Simulation summary

At the rev-vdW-DF2 level, pseudomorphic Cu/Ni(100) (remark: the same calculation in r2SCAN+rVV10 missed its lab check on wetting) shows an energy cost per film atom of growing monolayer 1 from strain-free bulk metal (negative when wetting is favoured) of -0.26 eV, a change in surface energy on adding the first monolayer, relative to the bulk metal of -0.67 J/m², a monolayer binding energy per adatom, relative to atoms in vacuum, for the first ML (> 0 if bound) of 3.85 eV and an energy per film atom to move the first monolayer from on top of the substrate to just below its top layer of 0.41 eV.